DFT results

Ta$_{3}$Rh$_{5}$ (Cmmm), +2.4% biaxial strain in (010), no Poisson relaxation by PBEsol → theoretical E$_{gap}$ 0.0 eV
TiIr$_{5}$ (F-43m), in the TiCo$_{5}$ lattice by HSEsol → theoretical E$_{gap}$ 0.0 eV
Ti$_{5}$Pt$_{3}$Ni$_{2}$Ge$_{5}$ (C2), pressurized to 5 GPa by LDA → theoretical E$_{gap}$ 0.7 eV
C$_{4}$H$_{12}$Si (Pnma), pressurized to 8 GPa by r²SCAN+D4 → theoretical E$_{gap}$ 7.0 eV